At the B3LYP-D4/C-PCM level, the AlN model cluster Al(OH)2(H2O)-NHAl(OH)2(H2O) at the second transition state of its aluminum–nitrogen bond scission by H3PO4 in aqueous medium (3 further explicit waters, etchant at 1 mol/L, a path on which the metal first binds the new group; at this point: Al-N breaks) shows an Al-N bond distance (bond to the leaving group) of 3.097 Å and a magnitude of the unstable-mode frequency of 94 cm⁻¹.
At the DFT (PBEsol) level, aluminum-doped TiO2 anatase (2 Al in place of titanium and 1 vacant oxygen site in 8 formula units) (lowest arrangement found, (101) film at 0% biaxial strain, space group P-1) (remark: not checked against measurements; the anatase cell is partly reconstructed; for one orientation of the dopants) shows a lowest Γ-point optical phonon frequency (23-atom cell, no LO-TO splitting) of 66 cm⁻¹ and a maximum optical phonon frequency at Γ (23-atom cell, LO–TO splitting neglected) of 939 cm⁻¹.